First-principles data

According to r2SCAN, Cr2Mn3O8 [C2/m, No. 12] has a mean field temperature of 273 K, a Curie Weiss temperature of -233 K, a magnon bandwidth of 65 meV, a fastest magnon speed of 13 km/s and a slowest magnon speed of 3.0 km/s. According to r2SCAN, Y2CoRuGa [Imm2] has a mean field temperature of 394 K, a Curie Weiss temperature of 394 K and a magnon bandwidth of 211 meV. At the r2SCAN level, VCs6P4 [P63mc, No. 186] shows a mean field temperature of 128 K and a Curie Weiss temperature of 27 K. At the r2SCAN level, ReY3O7 [C2221, No. 20] shows a mean field temperature of 134 K, a Curie Weiss temperature of -106 K, a magnon bandwidth of 41 meV, a fastest magnon speed of 21 km/s and a slowest magnon speed of 5.8 km/s. According to r²SCAN+U, Li3FeCO7P [P21/m, No. 11] has a mean field temperature of 9.4 K. According to r2SCAN, AlAuTi2 [P4/mmm, No. 123] has a mean field temperature of 267 K and a Curie Weiss temperature of 243 K. According to r²SCAN+U, Mn5Si3O12 [I41/a] has a mean field temperature of 44 K. At the r²SCAN+U level, Sr2EuAsCl3 [P4/mmm] shows a mean field temperature of 20 K, a Curie Weiss temperature of -20 K, a magnon bandwidth of 1.5 meV, a fastest magnon speed of 1.3 km/s and a slowest magnon speed of 0.10 km/s.